According to DFT (PBEsol), SiC7 (space group P-43m) (+1.6% biaxial strain in the (001) plane) has a strain energy per atom of 8.301 meV/atom and a half-trace of the in-plane stress tensor (compression negative) of 12.35 GPa. At the DFT (PBE) level, Mg3MnZn2O6 (space group P3m1, #156) (P3m1 configuration, 0% heteroatomic pairs) (remark: doubtful: it includes the strain energy of another functional's geometry) shows a relative energy vs. the P3m1 ordering with 25% heteroatomic pairs of -0.568 meV/atom. At the PBE+D3(BJ) level, Ga2YB3N6 (space group P3m1) (remark: doubtful) shows a DOS within ~0.4 eV of E_F of 0.276 states/eV per atom. At the hybrid DFT (HSE06) level, LaAlO3 (space group P-3m1, #164) shows a computed electronic band gap of 3.4 eV. Experiment gives LaAlO3 (perovskite, R-3c) a band gap of 5.6 eV. According to DFT (PBEsol), InGa2AlS6 (space group Cm, #8) has a calculated density of 3.902 g/cm3, an average nearest-neighbor distance of 2.312 Å, an a of 15.81 Å, a b of 3.686 Å, a lattice constant c of 7.070 Å and a ∠(a, c) of the conventional cell of 102.0 deg. According to DFT (PBEsol), ZrNbNO3 (space group P2_1, #4) (remark: without LO-TO splitting) has a highest-frequency Γ mode without LO–TO splitting of 769 cm⁻¹. According to DFT (PBE), CoNiIn (space group P3m1, #156) has a DOS within ~0.2 eV of E_F of 0.956 states/eV per atom, an electron spin polarization in an energy window around E_F of -45.31 % and a largest atomic spin magnetic moment of 1.078 Bohr magnetons. At the PBE+D3(BJ) level, W2S3Se (space group P3m1) (+1.2% biaxial strain in the (0001) plane) (remark: doubtful) shows a mean electronic dielectric constant ε_∞ of 12.18 and a static refractive index n(0) averaged over directions of 3.490.